- Ga3In3N3PAs2 (P1, #1): r2SCAN density 5.770 g/cc, nearest-neighbor distance averaged over all atoms 2.170 Å, lattice constant a 6.246 Å, lattice constant b 6.426 Å, c-axis lattice parameter 6.427 Å, average In nearest-neighbor distance 2.243 Å